Calculated properties

crystal; symmetry; system; method; result
wurtzite BeSe; -; biaxially strained by -1.5% in the (0001) plane; PBEsol; static dielectric constant 8
In2CuCl3; No. 164; -; PBEsol; volume 22 Å³ per atom
ordered Sn0.5Ge0.5; No. 44; biaxially strained by -1.2% in the (100) plane; PBEsol; volume 28 Å³ per atom
ScAl3O6; No. 164; biaxially strained by -3% in the (0001) plane; PET-MAD-S 1.6 (machine-learned potential); "energy relative to the unstrained cell 27.77 meV/atom; mean in-plane stress, positive in tension -16.29 GPa"